crystal & space group & system & theory & remark & result \\
\hline
RhPd intermetallic & - & (0001)-oriented film, approximately 9 Å in thickness, {0001}-oriented in the parent hexagonal frame, lithium in place of the outermost palladium & HSE06 & - & density of states within about 0.2 eV of the Fermi level 0.694 states/eV per atom \\
PdZn$_{3}$ intermetallic & I4/mmm, tetragonal & - & optB88-vdW & - & density of states within about 0.2 eV of the Fermi level 0.306 states/eV per atom \\
IrCo intermetallic & P$\bar{3}$m1, trigonal & (10$\bar{1}$0)-oriented surface, thickness t = 9.2 Å & HSE06 & - & density of states within about 0.2 eV of the Fermi level 0.514 states/eV per atom; spin polarisation near the Fermi level -9.64 %; largest spin moment on one atom 2.234 μB \\
La$_{2}$IrPd intermetallic & Fm$\bar{3}$m, cubic & (110)-oriented surface, thickness t = 7.6 Å & SOGGA & doubtful & density of states within about 0.2 eV of the Fermi level 0.617 states/eV per atom \\
FeIr$_{2}$Rh intermetallic & Pmm2, orthorhombic & - & rev-vdW-DF2 & not the ground state & density of states within about 0.2 eV of the Fermi level 1.182 states/eV per atom; mean Fermi velocity 3.391 10⁵ m/s; spin polarisation near the Fermi level -9.36 %; largest spin moment on one atom 2.217 μB \\
La$_{6}$InSn$_{2}$ intermetallic & P$\bar{6}$2m, hexagonal & (10$\bar{1}$0)-oriented surface, thickness t = 7.5 Å & LDA & - & density of states within about 0.2 eV of the Fermi level 1.536 states/eV per atom \\
Ta$_{3}$NbV intermetallic & C2/m, monoclinic & (100)-oriented surface, thickness t = 6.6 Å & PBEsol & - & density of states within about 0.2 eV of the Fermi level 1.489 states/eV per atom \\
molybdenum hemicarbide & Pnnm, orthorhombic & (010)-oriented surface, thickness t = 13.0 Å & HISS+SOC & - & density of states within about 0.2 eV of the Fermi level 0.450 states/eV per atom \\